Calculated properties

compound, symmetry, theory, result
Co2Ir, #12, r²SCAN, main component Vzz of the EFG tensor at Ir 3.44 ×10²¹ V/m²; electric field gradient asymmetry η at the iridium nucleus 0.80; Ir NQCC (absolute value) 67.9 MHz; highest zero-field quadrupole resonance frequency of the Ir nuclei 37.4 MHz
Sc4AuAlC2, P-6m2, r²SCAN, main component Vzz of the EFG tensor at Au 10.8 ×10²¹ V/m²; electric field gradient asymmetry η at the gold nucleus 0.00; Au NQCC (absolute value) 142 MHz; highest zero-field quadrupole resonance frequency of the Au nuclei 71.1 MHz
Cu5IrCl12, #12, r2SCAN+U+rVV10, main component Vzz of the EFG tensor at Ir 8.38 ×10²¹ V/m²; electric field gradient asymmetry η at the iridium nucleus 0.23; Ir NQCC (absolute value) 165 MHz; highest zero-field quadrupole resonance frequency of the Ir nuclei 83.4 MHz
Pd2AuGa8, #12, r²SCAN, main component Vzz of the EFG tensor at Au -12.4 ×10²¹ V/m²; electric field gradient asymmetry η at the gold nucleus 0.25; Au NQCC (absolute value) 164 MHz; highest zero-field quadrupole resonance frequency of the Au nuclei 82.8 MHz
La2AgAuGe2, #187, r²SCAN, main component Vzz of the EFG tensor at Au 43.7 ×10²¹ V/m²; electric field gradient asymmetry η at the gold nucleus 0.00; Au NQCC (absolute value) 578 MHz; highest zero-field quadrupole resonance frequency of the Au nuclei 289 MHz
Ca6AuIn2, P42/mnm, r²SCAN, main component Vzz of the EFG tensor at Au -7.92 ×10²¹ V/m²; electric field gradient asymmetry η at the gold nucleus 0.26; Au NQCC (absolute value) 105 MHz; highest zero-field quadrupole resonance frequency of the Au nuclei 53.0 MHz
Co2Pd2Pt5, #2, r²SCAN, main component Vzz of the EFG tensor at Co -4.40 ×10²¹ V/m²; electric field gradient asymmetry η at the cobalt nucleus 0.15; Co NQCC (absolute value) 44.7 MHz; highest zero-field quadrupole resonance frequency of the Co nuclei 9.56 MHz; main component Vzz of the EFG tensor at Pd 1.16 ×10²¹ V/m²
YIrSi, #62, r²SCAN, main component Vzz of the EFG tensor at Ir 13.7 ×10²¹ V/m²; electric field gradient asymmetry η at the iridium nucleus 0.99; Ir NQCC (absolute value) 270 MHz; highest zero-field quadrupole resonance frequency of the Ir nuclei 156 MHz
BaIrAl3, #74, r²SCAN, main component Vzz of the EFG tensor at Ir -12.4 ×10²¹ V/m²; electric field gradient asymmetry η at the iridium nucleus 0.92
CaPtSb, #187, r²SCAN, main component Vzz of the EFG tensor at Pt 29.6 ×10²¹ V/m²; electric field gradient asymmetry η at the platinum nucleus 0.00
Zr2IrP, #11, r²SCAN, main component Vzz of the EFG tensor at Ir 10.6 ×10²¹ V/m²; electric field gradient asymmetry η at the iridium nucleus 0.44; Ir NQCC (absolute value) 208 MHz; highest zero-field quadrupole resonance frequency of the Ir nuclei 107 MHz
TaWIr2, #123, r²SCAN, main component Vzz of the EFG tensor at Ta 3.38 ×10²¹ V/m²; Ta NQCC (absolute value) 259 MHz; highest zero-field quadrupole resonance frequency of the Ta nuclei 55.5 MHz; main component Vzz of the EFG tensor at W 5.42 ×10²¹ V/m²